Simulation summary

Compound; Case; Functional; Remark; Result
α-cristobalite SiO2(101) with 4.9 NH2 per nm²; reaction N-H* + WF6 → N-WF5* + HF (first ligand exchange), 1.63 nm² cell; HSE06-D3(BJ)//r²SCAN+rVV10 with a ωB97M-V cluster correction; "not checked against measurements; the surface is metastable, as it has a lower form"; "reactant adsorption energy (negative if bound) -0.92 eV; final-state energy with the by-product desorbed, referenced to the isolated reactants 0.16 eV; reaction energy ΔE_r before product desorption, referenced to the separated reactants -0.49 eV; gaseous product desorption energy 0.65 eV"
Ge(111) terminated with one H per outermost Ge atom; etch step (*Ge)SiHCl2 + H(g) → *Ge• + SiH2Cl2(g) (H• breaking the last Si-Ge back bond, from the Si side), lateral cell area of 1.25 nm²; HSE06-D3(BJ)//r²SCAN+rVV10 with a CCSD(T) cluster correction; not checked against measurements; adsorption energy before reaction (negative if bound) 0.00 eV